Crystal; Case; Theory; Remark; Result
Si dangling bond backed by two Si and one O near the SiO2/Si0.75Ge0.25(001) interface, with the Si0.75Ge0.25 strained to Si; 0.7 Å into the Si0.75Ge0.25 from interface 2, total charge 0, reaction: Si• + HF → Si-F + H; HSE; "one path at one site in one model; the released atom ends up bonded, not free; not checked against measurements"; "forward activation energy 0.88 eV; reverse barrier 1.60 eV; energy change of the reaction (products minus reactants) -0.72 eV"
polar orthorhombic (Pca21) HfO2 with Sc on 3.12% of the cation sites and Nb on 3.12% of the cation sites; stress-free, one quasi-random Hf30ScNbO64 cell, uniform polarization reversal with the polar and spacer layers swapping roles; HSE06 on r²SCAN+rVV10 geometries; another path to the same state is lower; calculated electronic band gap (at the transition state) 5.18 eV
HNMe2 adsorbed on bare wurtzite ZnO(10-10); non-dissociative adsorption, θ = 0.75 nm⁻²; r²SCAN+rVV10; -; electronic adsorption energy ΔE_ads, exothermic negative -1.75 eV
Cr-substituted wurtzite AlN (16.7% cation-site substitution); fully relaxed, single Al40Cr8N48 SQS, single domain; r²SCAN+rVV10; "this method missed its lab check; the gap is narrow, which makes responses unsure"; d33,f piezo coefficient of a clamped thin film (c-axis direction) 5.76 pm/V